{"formula": "OH-terminated a-InGaZnO4, reconstructed, then dosed with HCl at 3.4 nm⁻²", "case": "recoil ejection of ZnCl from the surface, single trajectory, recoil energy 5.227 eV, whole ZnCl group kicked along the outward surface normal, 2 Zn–O bonds to the surface, group's Zn atom 1.08 Å below the topmost atom, 1.16 nm² cell, 0 K", "xc": "r2SCAN molecular dynamics", "remark": "may be off, as the trajectory didn't conserve energy well; a learned potential made the glass", "gain in potential energy (at 227.8 fs) [eV]": 3.27}
{"formula": "amorphous In-Ga-Zn oxide (In:Ga:Zn = 10:1:1)", "case": "In atom (with a share of the trapped electrons; neighbours O at 2.14, 2.17, 2.19 and 2.32 Å; nearest metal Ga at 2.75 Å; 1.62 Å from the defect) at an O vacancy (charge 0; the missing O was bonded to 2 In and 1 Ga; nearest metals Ga at 1.5 Å, In at 1.6 Å, In at 2.3 Å, In at 3.2 Å and In at 3.5 Å)", "xc": "HSE06 ΔSCF on r2SCAN geometries", "remark": "not checked against measurements; a learned potential made the glass", "core-level In 3d binding-energy shift (relative to its element's mean in the defect-free film) [eV]": 0.07}
{"formula": "hydroxylated (0001) slab of wurtzite ZnO (bridging OH: 5.6 nm⁻²)", "case": "C atom (bonded to H and 2 C; one of 5 alike) of intact adsorbed aniline, surface concentration Γ = 0.92 nm⁻²", "xc": "PBEsol ΔSCF on r2SCAN+rVV10 geometries", "remark": "not checked against measurements; the slab has an unscreened polarization field; a bond of the surface opens", "core-level C 1s binding-energy shift (relative to C bonded to H and 2 C in gaseous aniline, a mean over 5 such atoms) [eV]": -1.58}
{"formula": "reaction Si3H8* → SiH3SiHSiH3* + H* on Si-terminated PtSi(011) (axes b < a < c) precovered with 3.8 CH2CHCH2 per nm²", "case": "1.58 nm² of surface per periodic cell", "xc": "rev-vdW-DF2", "remark": "not checked against measurements", "reaction energy (each species adsorbed separately) [eV]": -0.49}
{"formula": "ZrO2 (monoclinic, (010) orientation) between TiN(001) electrode layers", "case": "Ti atom (bonded to 5 N at 2.08 to 2.14 Å and 1 O at 2.09 Å; bonded to the added O; 2.1 Å into the electrode from the electrode's outer plane) at O on N's site (in the electrode's outer plane) in a stack", "xc": "r2SCAN ΔSCF", "remark": "atoms' shifts narrowly missed their lab check; one small model of the interface; the stack has a lower, rebuilt form; the stack's own moments are left out", "core-level Ti 2p binding-energy shift (relative to the same atom without the defect) [eV]": 0.12}
{"formula": "a-InGaO (In:Ga = 3:1)", "case": "O atom (bonded to 4 In; 3.57 Å from the defect) at an O vacancy holding one H (charge +1; as H on metal; the missing O was bonded to 4 In; nearest metals In at 1.9 Å, In at 2.3 Å, In at 2.6 Å, In at 2.8 Å and In at 3.3 Å)", "xc": "HSE06 on r2SCAN geometries", "remark": "such values missed their lab check; a learned potential made the glass", "quadrupole coupling C_Q of ¹⁷O [MHz]": -2.85}
{"formula": "reaction of Sn(CH3)3F with HF to form Sn(CH3)2F2 and CH4 in the gas phase", "xc": "ωB97X-D3(BJ)", "activation entropy at 298 K and 1 bar (from separated reactants, singlet path) [J/(mol K)]": -143.0, "zero-point contribution to the activation enthalpy (from separated reactants, singlet path) [kJ/mol]": -0.5}
{"formula": "aqueous cleavage of the Si-Ge bond of Si(OH)-Ge at a corner of a ten-atom cage cut from silicon and capped with H, as on a (111) face, with Si elsewhere (a cluster model of SiGe) by HF2⁻", "case": "3 additional explicit water molecules, 1 M etchant, associative mechanism", "xc": "ωB97M-V/SMD//B3LYP-D4", "remark": "this method missed its lab check", "electronic energy of the reactant complex relative to the separated reactants [kJ/mol]": -46.6, "electronic energy of the first transition state relative to the separated reactants (Si-F forms) [kJ/mol]": -21.0, "electronic energy of the first intermediate relative to the separated reactants (adduct) [kJ/mol]": -37.8, "electronic energy of the second intermediate relative to the separated reactants (with the bond broken and a new group on the center) [kJ/mol]": -30.3, "electronic energy of the third transition state relative to the separated reactants (H transfer) [kJ/mol]": -7.4, "electronic energy of the product complex relative to the separated reactants [kJ/mol]": -97.6}
{"formula": "interfacial O-vacancy–NH complex at the orthorhombic Hf0.5Zr0.5O2(100)/amorphous SiO2 interface", "case": "in orthorhombic Hf0.5Zr0.5O2, 0.3 Å from interface 1", "xc": "TASK", "remark": "one site in one model; shallow levels aren't counted; the passivant doesn't stay bonded at the defect; includes a wider rearrangement of the stack; its depth differs with its charge", "stable charge with the Fermi level at the VBM of orthorhombic Hf0.5Zr0.5O2 [e]": 5, "stable charge with the Fermi level at the CBM of orthorhombic Hf0.5Zr0.5O2 [e]": -1}
{"formula": "Al(iPr-amd)Cl2 adsorbed on Al-terminated NiAl(100)", "case": "iPr-amd: N,N'-diisopropylacetamidinate", "xc": "detailed balance with unit sticking on rev-vdW-DF2", "remark": "this method missed its lab check on binding energies", "log10 of the desorption rate constant in s⁻¹ (200 °C)": -7.1, "log10 of the desorption rate constant in s⁻¹ (300 °C)": -2.2, "log10 of the desorption rate constant in s⁻¹ (400 °C)": 1.2}
{"formula": "short-circuited TaC(111)/ZnO(0001)/TaC(111) capacitor with a wurtzite film and C-terminated electrodes", "case": "8 cation layers, mismatch taken up by straining the rock-salt TaC, abrupt interfaces, no domain walls", "xc": "LDA on r2SCAN+rVV10 geometries", "remark": "the same calculation in HSE06 missed its lab check; carriers spilled into the film in r2SCAN+rVV10, so barriers and fields reflect a pinned band edge, not the interface", "electron barrier (interface that the polarization points away from) [eV]": -1.20, "electron barrier (interface that the polarization points toward) [eV]": 0.26, "hole barrier (interface that the polarization points away from) [eV]": 1.94, "hole barrier (interface that the polarization points toward) [eV]": 0.49}
{"formula": "wurtzite GaN", "case": "complex of a substitutional boron impurity at the gallium site and a substitutional manganese impurity at the gallium site, charge 0, spin 2, about C1 symmetry, nucleus: Mn with 4 N at 1.98 to 2.00 Å, part of the defect and with the most spin", "xc": "HSE06", "net spin on the atom (in its Voronoi cell) [electrons]": 3.855, "net s spin on the atom (in its PAW sphere) [electrons]": 0.027, "net p spin on the atom (in its PAW sphere) [electrons]": 0.056, "net d spin on the atom (in its PAW sphere) [electrons]": 3.677}
{"formula": "non-crystalline In–Ga–Zn oxide with [In]:[Ga]:[Zn] = 3:2:1", "case": "O atom (neighbours Ga at 1.89 Å (which has 4 O), In at 2.25 Å (5 O), In at 2.35 Å (6 O), In at 2.36 Å (5 O); 2.48 Å from the defect) at an O vacancy holding one H (charge +1; as H on metal; the missing O was bonded to 4 In; nearest metals In at 2.0 Å, In at 2.2 Å, In at 2.2 Å, In at 2.3 Å and Ga at 3.3 Å)", "xc": "LAK on r2SCAN geometries", "remark": "such values missed their lab check; a learned potential made the glass", "quadrupole coupling C_Q of ¹⁷O [MHz]": -2.34, "field-gradient asymmetry η": 0.59}
{"formula": "MnCl2(s)", "sg": "R-3m", "case": "etch reaction MnCl2(s) + H2(g) → MnHCl(g) + HCl(g)", "xc": "rev-vdW-DF2//r2SCAN+rVV10", "remark": "only r2SCAN+rVV10 has a lab check's verdict", "overall reaction energy per atom removed [eV]": 3.62}
{"formula": "amorphous Ga-Zn oxide (Ga:Zn = 1:2)", "case": "O atom (neighbours Zn at 1.83 Å (which has 3 O), Zn at 1.90 Å (4 O), Zn at 1.98 Å (4 O); 2.98 Å from the defect) at an O vacancy (charge +2; the missing O was bonded to 4 Zn; nearest metals Zn at 1.9 Å, Zn at 2.1 Å, Zn at 2.4 Å, Zn at 3.0 Å and Zn at 3.3 Å)", "xc": "r2SCAN with half a core hole", "remark": "such values missed their lab check; a learned potential made the glass", "shift of the onset of the O K-edge absorption (relative to the same atom without the defect) [eV]": -0.53, "shift of the centroid of the O K-edge absorption (relative to the same atom without the defect) [eV]": -0.04}
{"formula": "amorphous Ga-Zn oxide (Ga:Zn = 1:1)", "case": "O atom (bonded to 3 Ga at 1.88 to 1.90 Å), defect-free, quenched sample 3", "xc": "r²SCAN", "remark": "such values missed their lab check; a learned potential made the glass", "quadrupole coupling C_Q of ¹⁷O [MHz]": 5.30, "field-gradient asymmetry η": 0.24}
{"formula": "α-cristobalite SiO2(101) surface with 4.9 single silanol groups per nm²", "case": "band of the bend of OH bonded to Si (mixed with the Si-O stretch of OH bonded to Si; one mode per cell) at the reacting site before the step O-HfCl3* + MeOH → O-HfCl2(OMe)* + HCl (earlier: HfCl4 binds at O-H and loses Cl as HCl), cell covering 1.6 square nanometres", "xc": "r2SCAN+rVV10", "remark": "not checked against measurements", "infrared intensity (per cell, field normal to the surface) [km/mol]": 49}
{"formula": "amorphous Y2Si2O7", "case": "reaction Si-O + NH3 → Si-NH2 + H-O of one molecule with one Si-O bond, at one 1.65 Å bond picked for a low product, with the attacked Si bonded to 4 O, and the leaving O to 1 Si and 2 Y at angles of 92° and 122° to the bond, with the molecule beside it, before it reacts", "xc": "r2SCAN+rVV10", "remark": "a learned potential made the glass; other bonds change too", "distance from the attacked Si to the leaving O [Å]": 1.66, "distance from the attacked Si to the molecule's N [Å]": 3.33, "distance from the molecule's N to the transferred H [Å]": 1.01, "distance from the leaving O to the transferred H [Å]": 2.71}
{"formula": "reaction Co(CH3N(CH2)CH2CH2N(CH3)CH3)* → Co* + CH3N(CH2)CH2CH2N(CH3)CH3* on Al/Co-terminated CoAl(110) precovered with 2.2 I per nm²", "case": "0.91 nm² of surface per periodic cell", "xc": "rev-vdW-DF2", "remark": "this method missed its lab check on clean surfaces' barriers; the barrier may be too high, as the path starts above the reactants' lowest state; only an estimate, as no saddle converged", "activation barrier from the adsorbed reactant [eV]": 1.57, "reverse activation barrier from the separately adsorbed products [eV]": 1.09}
{"formula": "V_N–2H complex near the Al2O3/GaN(0001) interface", "case": "0.9 Å deep in GaN, interface 2, N-face (000-1) GaN/Al2O3", "xc": "r²SCAN", "remark": "one site in one model; the passivant doesn't stay bonded at the defect; includes a wider rearrangement of the stack; the defect moves or rebonds away from this site; an unsure charge correction; the same calculation in HSE06 missed its lab check", "transition level above valence band of GaN (+5/+3) [eV]": 0.10}
{"formula": "amorphous In-Ga-Zn oxide (In:Ga:Zn = 1:1:2)", "case": "Ga atom (bonded to 4 O; 3.73 Å from the defect) (the lower in coupling of 2 such) at an O vacancy with one H 4.8 Å away (charge -1; as H on metal; the missing O was bonded to 1 In and 2 Zn; the metals nearest to the vacant site are In at 1.4 Å, Zn at 2.0 Å, Zn at 2.5 Å, Zn at 3.1 Å and Zn at 3.3 Å)", "xc": "r²SCAN", "remark": "such values missed their lab check; a learned potential made the glass; metals trap two of the electrons, and in HSE06 such forms are almost never as stable as charge +1", "quadrupole coupling C_Q of ⁷¹Ga [MHz]": -18.8, "field-gradient asymmetry η": 0.56}
{"formula": "amine-functionalized monoclinic HfO2(001) (3.8 bridging NH2 per nm², 3.8 bridging OH per nm²)", "case": "band of the antisymmetric N-H stretch of NH2 bonded to two Hf (3 modes per cell) at the reacting site before the step N-H* + HfCl4 → N-HfCl3* + HCl, cell covering 1.1 square nanometres", "xc": "rev-vdW-DF2", "remark": "such values missed their lab check in r2SCAN+rVV10", "harmonic wavenumber (intensity-weighted mean) [cm-1]": 3456}
{"formula": "the gas-phase addition RuOF4 + H2S → Ru(OH)(SH)F4", "xc": "ωB97X-D3(BJ)", "Hirshfeld charge on the Ru in the first reactant [e]": 1.00, "H-S distance (reacting bond in the second reactant) [Å]": 1.34, "H-S Mayer bond order (reacting bond in the second reactant)": 0.99}
{"formula": "gas-phase protolysis SiH(N(CH3)2)3 + N2H4 → SiH(N(CH3)2)2(NHNH2) + HN(CH3)2", "xc": "transition-state theory with Eckart tunneling on PBE0-D3(BJ)//ωB97X-D3(BJ)", "remark": "the same calculation in ωB97M-V missed its lab check on rates", "log10 of the rate constant in cm³ molecule⁻¹ s⁻¹ (100 °C, high-pressure limit)": -28.8, "log10 of the rate constant in cm³ molecule⁻¹ s⁻¹ (200 °C, high-pressure limit)": -26.0, "log10 of the rate constant in cm³ molecule⁻¹ s⁻¹ (300 °C, high-pressure limit)": -24.1, "log10 of the rate constant in cm³ molecule⁻¹ s⁻¹ (400 °C, high-pressure limit)": -22.8}
{"formula": "Au at the coincidence interface of Cu(111) with Ta-terminated trigonal Ta2N(0001)", "case": "one solute atom per 0.72 nm², matched at 13:9 surface cells, rotated by 13.9°, Ta2N strained by -1.2% and -1.2%", "xc": "PBEsol", "remark": "the same calculation in r2SCAN missed its lab check; an idealized interface, with no sites tried inside the Ta2N; the conductor would break within itself first", "Rice-Wang change in the work of separation per solute atom (negative if embrittling) (solute on the Cu fracture surface) [eV]": -0.41}
{"formula": "diffusion of the pair of substitutional Zn and a vacancy on Al sites along the Σ3 (112)[1-10] symmetric tilt grain boundary in L12 Al3Sc", "xc": "r²SCAN", "remark": "not checked against measurements", "migration barrier (along [1-10]) [eV]": 1.19, "migration barrier (along [11-1]) [eV]": 1.17, "migration barrier in the easiest direction minus the bulk's [eV]": 0.09, "migration barrier in the easiest direction minus the bulk's, plus the segregation energy [eV]": -0.35}
{"formula": "hexacoordinate site on the (100) face of ScF3", "case": "reaction Sc* + F* + HNMe2(g) → Sc(NMe2)* + HF(g) at a top Sc atom (originally bonded to 6 F), simulation cell with a 1.62 nm² cross-section parallel to the surface", "xc": "ωB97M-V//r2SCAN+rVV10", "remark": "not checked against measurements", "reaction energy of the ligand's uptake [eV]": 1.04}
{"formula": "HfO2 with an interfacial layer of SiO2 on Si0.75Ge0.25(001) strained to match silicon", "case": "Si atom (bonded to 1 O at 1.64 Å, 1 S at 2.03 Å and 2 Ge at 2.43 to 2.44 Å; bonded to the added S; at the Si0.75Ge0.25/SiO2 interface at the channel's lower face) at a Si dangling bond (backed by two Ge and one O) with added S (charge -1; 0.9 Å into the amorphous SiO2 from the Si0.75Ge0.25/SiO2 interface at the channel's lower face) in a stack", "xc": "HSE06", "remark": "one small model of the interface; the alloy is an ordered stand-in", "intrinsic-atomic-orbital (IAO) charge of Si (ground state) [e]": 0.83}
{"formula": "Si3H8* → SiH3SiH2SiH2* + H* on Ru/Si-terminated RuSi(110) (CsCl-type) with 7.2 Cl per nm² already adsorbed", "case": "0.97 nm² of surface per periodic cell", "xc": "harmonic transition-state theory on rev-vdW-DF2", "remark": "this method missed its lab check on clean surfaces' barriers; the surface itself rearranges; the layer rearranges into a higher form than its reference, and a lower one may exist; the barrier may be too high, as the path starts above the reactants' lowest state; the saddle has no imaginary mode on a rigid slab; the saddle is mainly another motion than the bond's breaking", "log10 of the backward rate constant in s⁻¹ (300 °C, per site at unit coverages)": 12.6}
{"formula": "a-Nb2O5", "case": "reaction Nb-O + H2 → Nb-H + H-O of one molecule with one Nb-O bond, attack on Nb bonded to 6 O, cleaving one typical 2 Å bond to O that bridges 2 Nb at 163°", "xc": "transition-state theory on r2SCAN+rVV10", "remark": "not checked against measurements; a learned potential made the glass; the search is unsure in glasses with a metal; reducing the cations instead may be far more favourable; rough, as the saddle's unstable mode wasn't resolved; the attacked bond doesn't fully break; a higher saddle may lie on the way; no tunnelling or back reaction", "log10 of the rate constant in s⁻¹ (once the molecule is beside the bond, 400 °C)": 2.4, "log10 of the rate per bond in s⁻¹ (in equilibrium with the gas at 1 bar, 400 °C)": -7.6, "log10 of the rate constant in s⁻¹ (once the molecule is beside the bond, 900 °C)": 6.3, "log10 of the rate per bond in s⁻¹ (in equilibrium with the gas at 1 bar, 900 °C)": -1.9}
{"formula": "the aqueous cleavage of the Si-O bond of Si(OH)2F-OH by H2PO4⁻", "case": "3 further explicit waters, etchant at 1 mol/L, associative path", "xc": "LC-ωPBE-D3(BJ)/SMD//B3LYP-D4", "remark": "this method missed its lab check", "Gibbs energy of the reactant complex relative to the separated reactants (25 °C) [kJ/mol]": -0.9, "Gibbs energy of the first transition state relative to the separated reactants (Si-O forms, 25 °C) [kJ/mol]": 21.4, "Gibbs energy of the intermediate relative to the separated reactants (adduct, 25 °C) [kJ/mol]": 6.0, "Gibbs energy of the second transition state relative to the separated reactants (Si-O breaks and H transfer, 25 °C) [kJ/mol]": 26.3, "Gibbs energy of the product complex relative to the separated reactants (25 °C) [kJ/mol]": -3.0}
{"formula": "a-InZnO (In:Zn = 1:2)", "case": "O atom (bonded to 2 In and 2 Zn; 3.30 Å from the defect) at an O vacancy (charge 0; the missing O was bonded to 1 In and 2 Zn; nearest metals Zn at 1.6 Å, Zn at 1.6 Å, In at 1.9 Å, Zn at 3.3 Å and Zn at 3.4 Å)", "xc": "r²SCAN", "remark": "not checked against measurements; a learned potential made the glass; with the core hole its sign may differ", "initial-state O 1s binding-energy shift (relative to its element's mean in the defect-free film) [eV]": 0.33, "initial-state O 1s binding-energy shift (relative to the same atom without the defect) [eV]": 0.01}